Simulation summary

Formula; System; Theory; Remark; Result
a 4-atom Sb cluster on hydroxylated α-Al2O3(0001), with 15.3 bridging OH per nm²; lowest form found, unreacted with the surface; r2SCAN+rVV10; this method missed its lab check; "binding energy per atom relative to isolated adatoms (positive = bound) 1.98 eV; adatom detachment energy (one atom, final state an isolated adatom) 3.09 eV; cluster binding energy per atom with respect to atoms in vacuum (> 0 if bound) 2.43 eV; splitting energy into 2-atom + 2-atom adsorbed clusters 2.87 eV"
In 5-mer on clean Si(100) reconstructed p(2×2) with buckled dimers; minimum-energy configuration found, non-reacted with the surface; rev-vdW-DF2; "the same calculation in r2SCAN+rVV10 missed its lab check; the flat form isn't level"; "binding energy per atom relative to isolated adatoms (positive = bound) 0.24 eV; adatom detachment energy (one atom, final state an isolated adatom) 0.50 eV; cluster binding energy per atom with respect to atoms in vacuum (> 0 if bound) 2.83 eV; splitting energy into 3-atom + 2-atom adsorbed clusters 0.45 eV"